pristine Al(110) after an uptake of 8.9 F atoms nm⁻², recoil ejection of AlF from the surface, kick along the outward normal to the group AlF as a whole, which has 4 Al-F and 1 Al-Al bonds to the surface and whose Al lies 1.43 Å below the highest atom, 0.90 nm² cell at 0 K by RPBE on r2SCAN geometries (remark: the same calculation in r2SCAN missed its lab check on differences between elements' cohesive energies) -> frozen-fragment dissociation energy for loss of neutral AlF 6.74 eV
MgZnO2, Pmc2₁ phase, with 12.5% of Mg replaced by W (2.6 × 10^21 cm^-3), periodically doped ordered alloy, neutral impurities, r2SCAN cell parameters from before doping, excluding SOC by HSE06 on r2SCAN geometries (remark: not checked against measurements; the host is distorted throughout the cell) -> calculated mean height above the valence band edge of the minority-spin impurity band in the forbidden gap 2.70 eV, calculated onset of the impurity band in the gap (minority spin, VBM set to zero) 2.25 eV, calculated top of the spin-down (minority) in-gap impurity band, referenced to the valence band top 2.82 eV, filling fraction of the minority-spin dopant-induced band in the bandgap 100 %, W-projected weight of the in-gap impurity band (minority spin) 23 %, percentage of the dopant-induced minority-spin band in the gap residing on the atoms next to tungsten 16 %
RuO2 [P42/mnm], S trapped at a vacancy of Ru by r2SCAN+rVV10 on rescaled r2SCAN geometries (remark: not checked against measurements; run without spin, though r2SCAN would give the crystal moments) -> log10 of the vacancy concentration per host atom required to trap 50% of the S at 100 °C -65.5, log10 of the vacancy concentration per host atom required to trap 50% of the S at 400 °C -36.6, log10 of the vacancy concentration per host atom required to trap 50% of the S at 800 °C -23.3
the second intermediate in the aqueous cleavage of the Si-N bond of Si(NH2)3-NH2 (a cluster model of silicon nitride) by HF2⁻, 2 further explicit waters, etchant at 1 mol/L, associative path; at this point: adduct by B3LYP-D4/C-PCM -> length of the Si–N bond to the leaving group 2.011 angstrom, d(Si–F) of the new bond 1.729 angstrom, angle between the newly formed bond and the leaving-group bond 179 deg
diamond-cubic Ge [Fd-3m], Bi on Ge's site next to P on Ge's site, net spin 1 μB at charge +1 and 0 μB at charge 0 by HSE06 (remark: one charge is never the lowest (negative U); it has rearranged away from the named sites) -> donor level (+/0) above Ev 0.18 eV, donor level (+/0) below Ec 0.61 eV
α-quartz SiO2(10-10) with 7.6 vicinal silanols per nm², reaction O-H* + SiMe3(NMe2) → O-SiMe3* + HNMe2 (first ligand exchange), surface cell area 1.31 nm² by RPBE//r2SCAN+rVV10 (remark: r2SCAN+rVV10 missed its lab check on barriers; a barrierless path may exist; a higher saddle may lie on the way; a lower path may exist; other bonds change too; the saddle covers only a later part of the step; the saddle covers only part of the step) -> reverse barrier height with respect to the products in their adsorbed state 1.92 eV
parallel bilayer of H-WTe2 on PtS2 with its upper layer shifted 1/6 of the cell's long diagonal from AbC CaC stacking, sites lettered from the bottom, anions in capitals, strained to a common lattice, AbC AbA is at 1/3 by r2SCAN+rVV10 (remark: not checked against measurements) -> energy relative to AbC AbA stacking 46.36 meV per unit cell, d_int (distance between the layers' facing atomic planes) 3.674 angstrom, potential step ΔV (upper minus lower vacuum) 197.7 mV
gaseous BH(NMe2)2, name: bis(dimethylamino)borane by binary-encounter-Bethe (BEB) theory on Hartree-Fock orbitals with an ωB97M-V threshold (remark: this method missed its lab check) -> total electron ionization (EI) cross-section maximum 17.5 Å²
C [Fd-3m], Si on C's site next to a vacancy of C, net spin 2 μB at charge 0 and 1 μB at charge -1 by r2SCAN -> ΔQ (0/-1) 0.21 amu^½ Å, ΔR_max between charge states 0 and -1 0.03 angstrom
α-quartz GeO2, nitrogen-aluminum pair (N_O–Al_Ge), charge +1, spin 1/2, about C1 symmetry, nucleus: O with 1 Al at 1.70 Å and 1 Ge at 1.71 Å, 2.56 Å from the atom with the most spin by HSE06 -> ¹⁷O hyperfine coupling (Axx + Ayy + Azz)/3 -18.2 MHz, axial component of the ¹⁷O hyperfine tensor, (A∥ − A_iso)/2 -2.52 MHz, nuclear quadrupole coupling constant of ¹⁷O -5.39 MHz, EFG asymmetry parameter η 0.48, spin-up minus spin-down electron count in the atom's Voronoi cell 0.015 electrons, integrated s spin density inside the atomic PAW sphere 0.002 electrons
MIM structure with a monoclinic ZrO2(010) dielectric, TiN(001) electrodes and 5.5 × 10¹⁴ cm⁻² of excess O, N atom (bonded to 5 Ti at 1.97 to 2.37 Å; 3.1 Å from the defect's centre; in the electrode's outer plane) at O on N's site (in the electrode's outer plane) in a stack by LAK ΔSCF on r2SCAN geometries (remark: atoms' shifts narrowly missed their lab check; one small model of the interface) -> N 1s BE (vs. EF, calibrated to one measured line) 396.19 eV, shift in the nitrogen 1s binding energy from its average in the interior of the electrode in the structure without the defect -0.92 eV
CuAu [P4/mmm], (110) surface, L10 structure, 17.1 Å slab, with a stepped cut in a cell of 2.84 × 7.18 Å by r2SCAN -> E_vac − EF 4.67 eV
fourth intermediate in the aqueous cleavage of the Ge-O bond of Ge(OGeH3)2(OH)-OGeH3 (a cluster model of GeO2) by acid hydrolysis with H3O⁺, 3 further explicit waters, etchant at 1 mol/L, associative path; at this point: adduct by B3LYP-D4/C-PCM -> length of the Ge–O bond to the leaving group 2.205 angstrom
non-crystalline Co65W35, liquid-quenched, aligned initial moments, atoms fixed, σ = σ↑ + σ↓ by PBEsol + Kubo-Greenwood (remark: this method missed its lab check on glasses; spin mixing could raise it; not fully relaxed; a learned potential made the glass) -> residual resistivity ρ0 123 μΩ cm
bare (110)-oriented Mo, band of the antisymmetric deformation of CH3 bonded to N (2 modes per cell) at the reacting site after the step NMe2* → MeN=CH2* + H* (earlier: NMe2 is adsorbed alone), 1.1 nm² supercell by PBEsol (remark: such values missed their lab check in r2SCAN+rVV10; the product may have lower forms) -> intensity-weighted ⟨ν̃_harm⟩ 1400 1/cm
2H-WSe2 (P63/mmc) with Si on 2.08% of the Se sites (6.7×10²⁰ cm⁻³), bulk layered crystal, periodic array of neutral dopants, at the undoped r2SCAN+rVV10 lattice, no spin-orbit coupling by LAK on r2SCAN+rVV10 geometries (remark: not checked against measurements; other states lie between the host-like edges) -> calculated Δ(EC − EV) on doping for the host-like band edges 0.091 eV